Calculated properties

crystal	space group	functional	result
tetragonal CrNiPt₂	#123	DFT (r2SCAN)	plasma frequency ωp 5.19 eV; root-mean-square Fermi velocity 4.39 ×10⁵ m/s; electrical resistivity times electron MFP 8.70 ×10⁻¹⁶ Ω m²; minimum plasma energy ħω_p 5.16 eV; maximum plasma frequency 5.20 eV; ρλ product along the best axis 8.63 ×10⁻¹⁶ Ω m²
AgHg2GaF8	C2/m	DFT (r2SCAN)	energy separation between the two highest valence bands 0.69 eV
tetragonal Sc₄Ir₅In	#123	DFT (r2SCAN)	Sc 3d contribution to N(EF) in states per eV per Sc atom 0.052; Ir 5d contribution to N(EF) in states per eV per Ir atom 0.21; In 5s contribution to N(EF) in states per eV per In atom 0.004; In 5p contribution to N(EF) in states per eV per In atom 0.060
tetragonal SrRhGe	#129	r²SCAN+rVV10	Vzz(Sr) -4.10 ×10²¹ V/m²; EFG asymmetry parameter η at the Sr site 0.00; modulus of the strontium nuclear quadrupole coupling e²Qq/h 30.2 MHz; maximum strontium nuclear quadrupole resonance (NQR) frequency 5.04 MHz; Vzz(Rh) 0.66 ×10²¹ V/m²; EFG asymmetry parameter η at the Rh site 0.00
C13H11N3O	P-1	r²SCAN+rVV10	n(N 2p) per atom summed over filled states 3.6; N 2p-band center vs. VBM (occupied states) -4.05 eV
monoclinic Sn₃Se₂S₂	#12	r²SCAN+rVV10	elastic constant C11 33.1 GPa; elastic constant C12 16.3 GPa; elastic constant C13 5.7 GPa; elastic constant C22 70.0 GPa; elastic constant C23 17.6 GPa; elastic constant C33 41.4 GPa
C18H17ClN2O2	P-1	r²SCAN+rVV10	me* at 18° from [011] 4.7 m₀; me* at 10° from [101] 25 m₀; me* at 26° from [110] 37 m₀
BaPdCuSi2	I-4m2	DFT (r2SCAN)	width of the photon-energy range with hyperbolic dispersion 0.00 eV; mean imaginary dielectric constant ε₂ due to interband transitions at wavelengths of 800 to 2500 nm 19